Crystal  System  Method  Remark  (0/-1) charge transition level above the VBM of amorphous InGaZnO4 [eV]
interstitial O near the interface of amorphous SiO2 on amorphous InGaZnO4  4.7 Å into the amorphous InGaZnO4 from interface 1, bonded to 1 Ga + 1 In + 1 O at charge +2, bonded to 2 Ga + 2 In at charge -2  TASK  one site in one model; a metastable level in HSE06; includes a wider rearrangement of the stack; the defect moves or rebonds away from this site; not converged with the cell's size; the same calculation in HSE06 missed its lab check  1.38